DFT results

crystal, functional, Θ(O) [ML]
atomic oxygen on the Ru(0001) surface following a 30 L O₂ exposure at 200 K, kinetic Monte Carlo on PET-MAD (a learned potential), 0.90
O adlayer formed by exposing a monolayer of Ru on Pt(111) to 3 langmuir of O₂ at 350 K, kinetic Monte Carlo on PET-MAD (a learned potential), 0.53
O adlayer formed by exposing a monolayer of Pt on Ir(111) to 30 langmuir of O₂ at 400 K, kinetic Monte Carlo on PET-MAD (a learned potential), 0.47